{"compound": "ScPdGa4", "space_group": "P21/m", "system": "Ge substituting for Ga (5-fold site), 1 in 16", "method": "r2SCAN+SOC", "mean density of states in a window of roughly ±0.4 eV centred on EF [states/eV per atom]": 0.291}
{"compound": "La6As2SeS3", "space_group": "C2/m", "method": "WC", "mean density of states in a window of roughly ±0.4 eV centred on EF [states/eV per atom]": 0.472}
{"compound": "Ti3C2N", "space_group": "C2/m", "system": "Hf substituting for Ti (site 2 of 2), 1 in 15", "method": "HSE", "mean density of states in a window of roughly ±0.4 eV centred on EF [states/eV per atom]": 0.199}
{"compound": "Cu4Zn8Sn", "space_group": "C2/m", "system": "neutral Cu-on-Zn antisite (10-fold site), 26-atom cell", "method": "GGA-PBEsol", "mean density of states in a window of roughly ±0.4 eV centred on EF [states/eV per atom]": 0.294}
{"compound": "Ti4TaN4", "space_group": "I4/m", "system": "neutral vacancy on the Ti sublattice (VTi), 36-atom simulation cell", "method": "HSE", "mean density of states in a window of roughly ±0.4 eV centred on EF [states/eV per atom]": 0.328}
{"compound": "Sc3Ir2NiSn3", "space_group": "P-62m", "method": "r2SCAN+rVV10", "remark": "doubtful", "mean density of states in a window of roughly ±0.4 eV centred on EF [states/eV per atom]": 0.265}
{"compound": "TiPtAuCu", "space_group": "I-4m2", "system": "neutral Cu antisite on the Ti site (CuTi), 32-atom simulation cell", "method": "r2SCAN+SOC", "mean density of states in a window of roughly ±0.4 eV centred on EF [states/eV per atom]": 0.502}
{"compound": "NbRhP", "space_group": "Pnma", "system": "neutral vacancy on the P sublattice (VP), 24-atom simulation cell", "method": "HSEsol", "mean density of states in a window of roughly ±0.4 eV centred on EF [states/eV per atom]": 0.395}
{"compound": "Sc4Pt2PdCu", "space_group": "R-3m", "method": "mBEEF", "mean density of states in a window of roughly ±0.4 eV centred on EF [states/eV per atom]": 0.576}
{"compound": "Ta3W5C3N5", "space_group": "Pm", "system": "neutral N vacancy (site 1 of 5), 32-atom cell", "method": "r²SCAN", "mean density of states in a window of roughly ±0.4 eV centred on EF [states/eV per atom]": 0.418}
{"compound": "YPd2Si", "space_group": "P6_3/mmc", "system": "neutral native Y interstitial (Y_i), 32-atom simulation cell", "method": "r²SCAN", "mean density of states in a window of roughly ±0.4 eV centred on EF [states/eV per atom]": 0.483}
{"compound": "YPd2Bi", "space_group": "P4/mmm", "method": "DFT-LDA", "mean density of states in a window of roughly ±0.4 eV centred on EF [states/eV per atom]": 0.537}
{"compound": "Ta2Ag", "space_group": "P-1", "method": "HSE", "mean density of states in a window of roughly ±0.4 eV centred on EF [states/eV per atom]": 0.637}
{"compound": "Sr2BiF2", "space_group": "I4/mmm", "system": "neutral vacancy on the Bi sublattice (VBi), 25-atom simulation cell", "method": "r²SCAN", "mean density of states in a window of roughly ±0.4 eV centred on EF [states/eV per atom]": 0.213}
{"compound": "Ni4Al", "space_group": "C2/m", "system": "Sn atom occupying an Al lattice site (SnAl), 1 out of 6", "method": "HSE", "mean density of states in a window of roughly ±0.4 eV centred on EF [states/eV per atom]": 0.682}
{"compound": "Mg5Pd4Ni", "space_group": "P4/mmm", "system": "Pt atom occupying a Pd lattice site (PtPd) (next to 8 Mg, 1 Ni and 5 Pd), 1 out of 16", "method": "r2SCAN+rVV10", "mean density of states in a window of roughly ±0.4 eV centred on EF [states/eV per atom]": 0.329}
{"compound": "YCu3Ga2", "space_group": "P6_3/mmc", "method": "HSE", "mean density of states in a window of roughly ±0.4 eV centred on EF [states/eV per atom]": 0.365}
{"compound": "In3AlN3P", "space_group": "P3m1", "method": "HISS", "mean density of states in a window of roughly ±0.4 eV centred on EF [states/eV per atom]": 0.043}
{"compound": "Ta4CoP", "space_group": "P4/mcc", "method": "HSE", "mean density of states in a window of roughly ±0.4 eV centred on EF [states/eV per atom]": 0.430}
{"compound": "Ni3Sn", "space_group": "P63/mmc", "system": "Y substituting for Sn, 1 in 6", "method": "HSE", "mean density of states in a window of roughly ±0.4 eV centred on EF [states/eV per atom]": 0.404}
{"compound": "Au2CuSn4", "space_group": "C2/m", "method": "GGA-PBEsol", "mean density of states in a window of roughly ±0.4 eV centred on EF [states/eV per atom]": 0.382}
{"compound": "MgPt2", "space_group": "I4_1/amd", "method": "HSE", "mean density of states in a window of roughly ±0.4 eV centred on EF [states/eV per atom]": 0.316}
{"compound": "yttrium disilicide", "space_group": "P6/mmm", "system": "Bi atom occupying a Si lattice site (BiSi), 1 out of 16", "method": "SCAN", "mean density of states in a window of roughly ±0.4 eV centred on EF [states/eV per atom]": 0.478}
{"compound": "Ge6Si5C", "space_group": "Pm", "method": "DFT-LDA", "mean density of states in a window of roughly ±0.4 eV centred on EF [states/eV per atom]": 0.076}